Calculations on BaRh2O4 in #59 with r²SCAN yield an average Bader charge of Ba of 1.58 e, an average Bader charge of Rh of 1.30 e and an average Bader charge of O of -1.05 e.
With r²SCAN, we obtain for LaHo2TaO7 in #63 a cell volume per atom of 14 Å3/atom.
With r2SCAN+rVV10, we obtain for MgBrCl in #11 a cell volume per atom of 25 Å3/atom.
Calculations on TaNb5Ru6 in #71 with r²SCAN (remark: metallic, and in good metals electrons carry most of the heat) yield a bulk-to-shear modulus ratio of 2.83, a compressional wave velocity of 5.79 km/s, a transverse wave speed cT of 2.84 km/s, a mean acoustic wave velocity of 3.19 km/s, a Debye temperature θD of 378 K and a glass limit of κ_lat of 1.0 W m⁻¹ K⁻¹.
Calculations on Ti4TaFe5 in P4/mmm with r²SCAN yield a principal component of the electric field gradient at the tantalum site of 2.97 ×10²¹ V/m², a quadrupole asymmetry parameter for tantalum of 0.45, an abs(CQ) for Ta of 228 MHz and a max. NQR freq. (Ta) of 47.8 MHz.
With r²SCAN, we obtain for Y2MgZn7 in P-4m2 a n(Y 4d) per atom summed over filled states of 2.7, a band center ε_4d − EF of occupied Y states of -1.83 eV, a n(Zn 3d) per atom summed over filled states of 10 and a band center ε_3d − EF of occupied Zn states of -7.41 eV.
With r²SCAN, we obtain for Ca6Si2ON in Fm-3m a cell volume per atom of 21 Å3/atom.
Calculations on orthorhombic Fe3B in Pnma with r²SCAN yield a magnetic moment at the B site of -0.21 μB.
With r²SCAN, we obtain for InTa5S8 in #12 a nearest-neighbour Ta–S distance of 2.44 Å and a nearest-neighbour In–S distance of 3.13 Å.
With r²SCAN, we obtain for Ba2BeN2 in #139 a me* (DOS) of 3.0 m_e, a Nc at 300 K of 1.3e+20 cm^-3, an energy separation between the two lowest conduction bands of 1.18 eV, an effective hole mass of 0.91 m_e, a m*_DOS,h of 2.5 m_e and a 300 K effective density of valence-band states NV of 9.7e+19 cm^-3.
With r²SCAN, we obtain for RhP3O9 in #9 a bulk-to-shear modulus ratio of 1.57, a compressional wave velocity of 6.19 km/s, a transverse wave speed cT of 3.64 km/s, a mean acoustic wave velocity of 4.03 km/s, a Debye temperature θD of 521 K and a glass limit of κ_lat of 1.4 W m⁻¹ K⁻¹.
Calculations on AgMnI4 in I-4 with HSE06 yield a calculated bandgap Eg for a single spin orientation of 4.09 eV.
With r2SCAN+rVV10, we obtain for Rb4OIBr in #63 a n(Rb 4p) per atom summed over filled states of 6.0, a centroid of the occupied Rb 4p PDOS (E_VBM = 0) of -11.89 eV, a n(O 2p) per atom summed over filled states of 5.4, a centroid of the occupied O 2p PDOS (E_VBM = 0) of -0.58 eV, a n(I 5p) per atom summed over filled states of 5.7 and a centroid of the occupied I 5p PDOS (E_VBM = 0) of -3.83 eV.
Calculations on Ti2PTe2 in #166 with r2SCAN+rVV10 yield a n(Ti 3d) per atom summed over filled states of 2.9, a band center ε_3d − EF of occupied Ti states of -2.41 eV, a n(P 3p) per atom summed over filled states of 3.9, a band center ε_3p − EF of occupied P states of -4.01 eV, a n(Te 5s) per atom summed over filled states of 1.8 and a band center ε_5s − EF of occupied Te states of -11.10 eV.
Calculations on NbNiB2 in Pnma with r²SCAN (remark: metallic, and in good metals electrons carry most of the heat) yield a bulk-to-shear modulus ratio of 1.52, a compressional wave velocity of 8.44 km/s, a transverse wave speed cT of 5.00 km/s, a mean acoustic wave velocity of 5.54 km/s, a Debye temperature θD of 777 K and a glass limit of κ_lat of 2.3 W m⁻¹ K⁻¹.
With r²SCAN, we obtain for ScBe3As3 in #148 an energy above the hull (EAH) of 0.0 meV atom⁻¹, a crystal binding energy relative to isolated atoms of 4.04 eV atom⁻¹ and a density ρ of 4.25 g/cc.
With r²SCAN, we obtain for AuSn3As2 in #71 a bulk elastic modulus of 71 GPa.
Calculations on Sr3AgIn in #63 with r²SCAN yield a n(Ag 4d) per atom summed over filled states of 9.9, a band center ε_4d − EF of occupied Ag states of -4.53 eV, a n(In 5s) per atom summed over filled states of 1.7, a band center ε_5s − EF of occupied In states of -5.12 eV, a n(In 5p) per atom summed over filled states of 3.4 and a band center ε_5p − EF of occupied In states of -0.93 eV.
With r2SCAN+rVV10 shifted to the HSE06 gap, we obtain for SrDyAgSe3 in #11 a n at 589 nm along the indicatrix axis 16° from the crystallographic c axis of 2.74, a RI at 589 nm (vibration direction 31° from a) of 2.78 and a refractive index nb at 589 nm of 2.86.
Calculations on Rb3VO3Se in #11 with r²SCAN yield a cell volume per atom of 24 Å3/atom.
Calculations on NbRh2Pt6 in #136 with r²SCAN yield a spectral position of the reflectivity minimum of 570 nm and a R at the reflectance dip of 64 %.
With r²SCAN, we obtain for CaMg6Ni6 in #71 an unscreened free-carrier plasma energy ħω_p of 4.21 eV, a smallest principal value of unscreened ħω_p of 3.52 eV, a lowest-energy plasmon of 10.95 eV, a localized surface plasmon resonance quality factor −ε1/ε2 at 633 nm of 0.56, a solar energy absorption of an opaque layer of 36 % and a visible light transmittance of a 10 nm film of 34 %.
Calculations on VMoZn4 in #216 with r²SCAN yield a formation energy of -0.1 eV atom⁻¹.
Calculations on Ca4PdAg3 in #123 with r²SCAN yield an unscreened free-carrier plasma energy ħω_p of 5.64 eV, a smallest principal value of unscreened ħω_p of 5.39 eV, a lowest-energy plasmon of 10.28 eV, a localized surface plasmon resonance quality factor −ε1/ε2 at 633 nm of 1.4, a solar energy absorption of an opaque layer of 28 % and a visible light transmittance of a 10 nm film of 51 %.